Compound, Functional, Remark, log10 of the high-pressure-limit rate constant in s⁻¹ at 200 °C, log10 of the high-pressure-limit rate constant in s⁻¹ at 300 °C, log10 of the high-pressure-limit rate constant in s⁻¹ at 400 °C
gas-phase reaction CaEt2 → CaHEt + C2H4, transition-state theory on ωB97M(2)//PBE0-D3(BJ), not checked against measurements; the saddle lies below the separated products, 4.4, 6.0, 7.1
gas-phase reaction PH2(OEt) → PH2(OH) + C2H4, transition-state theory on ωB97M-V//PBE0-D3(BJ), not checked against measurements, -15.6, -10.5, -6.8
gas-phase reaction Hf(tBu)(NMe2)3 → HfH(NMe2)3 + Me2C=CH2, transition-state theory on r2SCAN-D4//PBE0-D3(BJ), not checked against measurements, -1.5, 1.1, 2.9
gas-phase reaction PH2Cl → PH + HCl, transition-state theory on r2SCAN-D4//ωB97M-V, not checked against measurements; the products need a change of spin, -17.5, -12.0, -8.0
gas-phase reaction Cu(OtBu) → Cu(OH) + Me2C=CH2, transition-state theory on CCSD(T)//PBE0-D3(BJ), not checked against measurements, -12.4, -7.9, -4.7
the gas-phase reaction SbH2(iBu) → SbH + isobutane, transition-state theory on r2SCAN-D4//PBE0-D3(BJ), not checked against measurements; the products need a change of spin, -5.6, -2.3, 0.0
gas-phase reaction Ba(NEtMe)2 → BaH(NEtMe) + MeN=CHMe, transition-state theory on r2SCAN-D4//PBE0-D3(BJ), not checked against measurements; the saddle lies below the separated products, 2.1, 5.1, 6.4
the gas-phase reaction ZnCl(OEt) → ZnCl(OH) + C2H4, transition-state theory on PBE0-D3(BJ), not checked against measurements, -14.0, -9.2, -5.8
gas-phase reaction Si(NMe2)3(NiPr2) → Si(NHiPr)(NMe2)3 + propene, transition-state theory on CCSD(T)//PBE0-D3(BJ), not checked against measurements, -19.5, -13.8, -9.8
gas-phase reaction P(OiPr)3 → PH(OiPr)2 + Me2CO, transition-state theory on r2SCAN-D4//PBE0-D3(BJ), not checked against measurements, -12.6, -8.0, -4.8
the gas-phase reaction SnEt4 → SnHEt3 + C2H4, transition-state theory on PBE0-D3(BJ), not checked against measurements, -20.6, -14.6, -10.3
gas-phase reaction Sb(NEtMe)3 → SbH(NEtMe)2 + MeN=CHMe, transition-state theory on CCSD(T)//PBE0-D3(BJ), not checked against measurements, -13.8, -9.0, -5.7
gas-phase reaction Ti(NMe2)3(OtBu) → Ti(NMe2)3(OH) + Me2C=CH2, transition-state theory on CCSD(T)//ωB97M-V, not checked against measurements, -15.1, -10.0, -6.5
gas-phase reaction B(NHtBu)3 → B(NH2)(NHtBu)2 + Me2C=CH2, transition-state theory on ωB97M(2)//PBE0-D3(BJ), not checked against measurements, -18.7, -13.2, -9.3
the gas-phase reaction HfCl3(NiPr2) → HfHCl3 + iPrN=CMe2, transition-state theory on r2SCAN-D4//PBE0-D3(BJ), not checked against measurements; the saddle lies below the separated products, -5.3, -2.0, 0.4
gas-phase reaction SnH3(iBu) → SnH4 + Me2C=CH2, transition-state theory on ωB97M(2)//PBE0-D3(BJ), not checked against measurements, -22.5, -16.3, -11.9